DFT results

compound, symmetry, theory, result
V7SbO20, P4/n, "r2SCAN, of the electrons alone, at long wavelengths", refractive index 2.422; birefringence 0.441
SnAs, P63/mmc, HSE06 hybrid DFT, theoretical least direct gap 0.42 eV
Si, -, "full matrix elements in PBEsol, on HSE06's bands", hole mobility from full matrix elements 600 cm²/(V s)
Cs2PbO3, Cmcm, HSE06+D3, net magnetic moment 0.00 μB per atom
SnMo5O8, P21/c, HSE06 hybrid DFT, theoretical least direct gap 0.39 eV
PtGe4, Ccce, "Eliashberg theory (on r2SCAN's linear response, with PBEsol's spin-orbit correction)", "Sommerfeld coefficient γ in r2SCAN, with any correction for spin-orbit coupling 2.40 mJ/(mol K²); superconducting temperature by anisotropic Eliashberg theory in r2SCAN, with any correction for spin-orbit coupling 0.0 K; electron-phonon coupling λ 0.26; superconducting temperature by isotropic Eliashberg theory 0.0 K; product of λ and the phonons' mean square energy in r2SCAN, with any correction for spin-orbit coupling 69 meV²; logarithmic mean energy of the phonons that couple in r2SCAN, with any correction for spin-orbit coupling 13.2 meV"
Ti2WB4 (110) surface, Imm2, r2SCAN meta-GGA, work function 4.33 eV
Na2Mg2Zn15, R-3m, r2SCAN meta-GGA, formation energy -0.06 eV per atom